DFT results

1. the aqueous cleavage of the Sn-O bond of Sn(OH)3-OSn(OH)3 (a cluster model of SnO2) by HF, 2 further explicit waters, etchant at 1 mol/L, a path on which the metal first binds the new group: ωB97M-V/SMD//B3LYP-D4 (remark: this method missed its lab check; the metal has fewer neighbors than in many solids, so may react far more easily than its film; the metal may hold too few waters; ωB97M-V's barriers on metals are below measured ones; forms with a further bridge, which can be much lower, were left out) gas-phase electronic part of the Gibbs energy barrier at 25 °C 7.7 kJ/mol, continuum solvation part of the Gibbs energy barrier at 25 °C 35.1 kJ/mol, zero-point part of the Gibbs energy barrier at 25 °C -1.5 kJ/mol, thermal enthalpy part of the Gibbs energy barrier at 25 °C -1.8 kJ/mol, entropic (-TΔS) part of the Gibbs energy barrier at 25 °C 3.9 kJ/mol
2. a-SiO2 with 4.1 surface OH sites per nm², band of the symmetric Si-O stretch of O bonded to C and Si (mixed with the skeletal bend at Si bonded to C and three O; one mode per cell) at the reacting site after the step O-H* + SiPh(OMe)3 → O-SiPh(OMe)2* + MeOH, 1.5 nm² supercell: r2SCAN+rVV10 (remark: not checked against measurements; one small patch, and a learned potential made the glass; the product may have lower forms) infrared intensity (per cell, field normal to the surface) 0.4 km/mol